Simulation summary

compound & case & theory & remark & shortest Al–Mo bond length between adsorbate and surface [angstrom] & shortest C–Mo bond length between adsorbate and surface [angstrom] & shortest H–Mo bond length between adsorbate and surface [angstrom] & maximum Al-C bond length within the adsorbate [angstrom] \\
\hline
Al(CH$_{3}$)$_{3}$ adsorbed on O-precovered Mo(110) with 10.7 O atoms per nm² & slab cell with a surface area of 1.12 nm² & rev-vdW-DF2 & an adsorbed state may be short-lived; it may split as it lands; the layer has a lower arrangement that the search missed & 2.98 & 2.44 & 2.12 & 2.05 \\